Computed values

ZrSi7C8 (Pm) | GFN1-xTB (tight binding) | calculated smallest direct gap: 1.394 eV
Li3Fe3SbO8 (C2/m) | PBE+U | formation energy: -1.9 eV per atom
Ni2CuAg (F-43m), lattice parameters set to Ni2CuSn values | DFT-LDA | magnetic moment: 0.1 μB per atom
TiGeSi (C2/c) | DFT (PBEsol) | formation energy: -0.6 eV per atom